DFT results

hybrid DFT (HSE06) gives Ni$_3$Cu$_2$Ga (P2/m, No. 10) (remark: doubtful: it relaxed to a cell whose proportions differ from the given one's by over 8%) a DOS near E$_F$ (about ±0.4 eV) of 0.285 states/eV per atom.
hybrid DFT (HSE06) predicts that V$_3$CN$_2$ (Ima2, No. 46) (using the Ta$_3$CN$_2$ cell parameters) has a DOS near E$_F$ (about ±0.4 eV) of 0.216 states/eV per atom.
DFT (r2SCAN) predicts that Sc$_3$LaAl$_8$ (P3m1, No. 156) has a DOS near E$_F$ (about ±0.4 eV) of 0.562 states/eV per atom.
DFT (r2SCAN) gives Ti$_2$CuZn (Cmmm, No. 65) a DOS near E$_F$ (about ±0.4 eV) of 0.726 states/eV per atom, an electron spin polarization in an energy window around E$_F$ of -3.84 %, a maximum zone-centre vibrational frequency of the computational cell of 259.3 1/cm and a maximum site-projected spin moment of 0.674 μB.
DFT (LDA) gives SnCSi$_6$ (Pmm2, No. 25) a DOS near E$_F$ (about ±0.4 eV) of 0.123 states/eV per atom, a G$_{Hill}$ of 56.75 GPa, a Hill-averaged Young's modulus of 142.2 GPa, a maximum zone-centre vibrational frequency of the computational cell of 662.0 1/cm, an alloy formation enthalpy from the Pmmn parent compounds SnSi$_3$ and CSi$_3$ of 128.2 meV per atom and a polycrystalline Poisson's ratio ν (Hill average) of 0.253.
r²SCAN+D3(BJ) predicts that Hf$_2$Al (Amm2, No. 38) has a DOS near E$_F$ (about ±0.4 eV) of 0.583 states/eV per atom.
optB88-vdW predicts that Ba$_2$Zn$_3$ (C2/m, No. 12) has a DOS near E$_F$ (about ±0.4 eV) of 0.763 states/eV per atom.
vdW-DF-cx predicts that Sr3NbSn2O9 (P-3m1) has a DOS near E$_F$ (about ±0.4 eV) of 0.435 states/eV per atom.
DFT (LDA) predicts that Ti$_6$Mn$_3$Tl$_2$In (Cmmm, No. 65) has a DOS near E$_F$ (about ±0.4 eV) of 0.662 states/eV per atom.
PBEsol+SOC gives Ta$_2$CrMn$_2$Co (C2/m, No. 12) a DOS near E$_F$ (about ±0.4 eV) of 1.251 states/eV per atom and an alloy formation enthalpy from the R$\bar{3}$m parent compounds Ta$_2$CrMn$_3$ and Ta$_2$CrCo$_3$ of -11.18 meV per atom.
AM05 gives Ta$_2$NbSi (Ama2, No. 40) a DOS near E$_F$ (about ±0.4 eV) of 0.965 states/eV per atom.
DFT (LDA) gives Sc$_4$TiVPd$_6$ (C2/m, No. 12) a DOS near E$_F$ (about ±0.4 eV) of 0.956 states/eV per atom, an electron spin polarization in an energy window around E$_F$ of 12.60 % and a maximum site-projected spin moment of 2.563 μB.
hybrid DFT (HSE06) predicts that Y$_3$LuCo$_4$C$_4$ (I$\bar{4}$2m, No. 121) has a DOS near E$_F$ (about ±0.4 eV) of 0.315 states/eV per atom, an electron spin polarization in an energy window around E$_F$ of -31.10 % and a maximum site-projected spin moment of 2.018 μB.
In experiments on unstrained Fe3O4 (Fd-3m), the ordered moment is 3.6 μB (single crystal, for Fe, 298 K, B (octahedral) site, possibly 1.2% Ti, room temperature uncertain). hybrid DFT (HSE06) predicts that inverse spinel Fe$_3$O$_4$ (-1.5% strain applied along the [001] axis) has a DOS near E$_F$ (about ±0.4 eV) of 0.141 states/eV per atom, an electron spin polarization in an energy window around E$_F$ of -100 %, a maximum site-projected spin moment of 4.012 μB, a strain energy of -2.016 meV per atom and a uniaxial stress σ (positive in tension) of -2.295 GPa.
r²SCAN+D3(BJ)-ATM gives Ta$_2$Nb$_2$W$_4$B$_3$C (Cm, No. 8) a DOS near E$_F$ (about ±0.4 eV) of 0.365 states/eV per atom and an alloy formation enthalpy from the Pm parent compounds TaNbW$_2$C$_2$ and TaNbW$_2$B$_2$ of -0.504 meV per atom.
rVV10 gives ordered VS$_{0.5}$Te$_{1.5}$ (P$\bar{3}$m1, No. 164) a DOS near E$_F$ (about ±0.4 eV) of 0.599 states/eV per atom, an electron spin polarization in an energy window around E$_F$ of -3.83 %, a G$_{Hill}$ of 18.34 GPa, a Hill-averaged Young's modulus of 47.11 GPa, an elastic stiffness constant C$_{11}$ of 101.0 GPa and an elastic stiffness constant C$_{12}$ of 34.40 GPa.